Calculated properties

Formula	Space group	Case	Functional	Result
C2Nb4PS	#187	(11-20) face, film thickness 6.6 Å	PBE	mean nearest-neighbor separation 2.233 angstrom; separation of the film's two opposite outermost atomic planes 5.719 angstrom; shortest interatomic distance 2.118 angstrom
intermetallic PdNi	#12	(100) face, film thickness 4.3 Å	PBEsol	mean nearest-neighbor separation 2.484 angstrom; separation of the film's two opposite outermost atomic planes 2.263 angstrom; shortest interatomic distance 2.402 angstrom
hafnium zirconium chromium nitride (HfZrCrN3)	#107	(110) face, film thickness 4.5 Å	PBE	mean nearest-neighbor separation 2.131 angstrom; separation of the film's two opposite outermost atomic planes 2.356 angstrom; shortest interatomic distance 2.108 angstrom
cobalt nickel silicide (CoNiSi2)	#31	(010) face, film thickness 10.3 Å	PBEsol	mean nearest-neighbor separation 2.258 angstrom; separation of the film's two opposite outermost atomic planes 9.461 angstrom; shortest interatomic distance 2.253 angstrom
WTiTeSe3	-	sheet	PBEsol	mean nearest-neighbor separation 2.560 angstrom; vertical distance between the top and bottom atoms 3.513 angstrom; lattice parameter b 5.939 angstrom; mean bond length at the Te site for 3-fold coordination 2.745 angstrom; mean bond length at the Se site for 3-fold coordination 2.538 angstrom
trigonal Te	P3221	(0001) surface, 17.9 Å film	r²SCAN	mean nearest-neighbor separation 2.765 angstrom; separation of the film's two opposite outermost atomic planes 15.05 angstrom; shortest interatomic distance 2.673 angstrom
orthorhombic BaGeO3	-	(001) face, film thickness 12.8 Å	r²SCAN	mean nearest-neighbor separation 1.924 angstrom; separation of the film's two opposite outermost atomic planes 10.74 angstrom; shortest interatomic distance 1.709 angstrom
CNTi4	#119	(100) face, film thickness 6.2 Å	PBEsol	mean nearest-neighbor separation 2.032 angstrom; separation of the film's two opposite outermost atomic planes 4.387 angstrom; shortest interatomic distance 1.976 angstrom